Within DFT-PBEsol, Ba$_2$PtPd$_3$Ga$_4$ (space group No. 21) is found to have an a-axis length of 6.296 Å, a b-axis lattice constant of 6.303 Å and a c lattice constant of 10.35 Å.